At the PBE+D3(BJ) level, a two-dimensional crystal of Ga2SeS (space group #160) (1-layer) shows an electron effective mass m* of 0.20 m_e. According to HSE06@PBE, a sheet of SnGeSe2 (space group Pmc21) (1 layer) (remark: doubtful) has an IP of 5.01 eV. At the GGA-PBEsol level, the (110) facet of W-Mo compound WMo6 (space group #12) (8.6 Å thick layer) shows a computed Eg of 0.00 eV. According to GGA-PBE, a two-dimensional crystal of ZrSnS2Te2 (remark: doubtful) has a WF of 5.43 eV. According to GGA-PBEsol, the Cu-Sn compound CuSn4 (space group #68) has a mean atomic volume of 23.3 Å³ per atom. According to PBE+D3(BJ), Tl6Al4Ga2S3Se9 (space group #8) has a mean atomic volume of 26.9 Å³ per atom. At the r2SCAN+D3(BJ) level, a substitutional N impurity at the O site (NO) (3-fold site) in ScHO2 (space group #36) (N doping level: 12.5%) shows a net magnetic moment of the simulation cell (spin only) of 1 Bohr magnetons. According to GGA-PBEsol, Sb2Se25 (space group C2) (middle pair) has a defect pairing energy (negative when pairing is favourable) of -0.086 eV.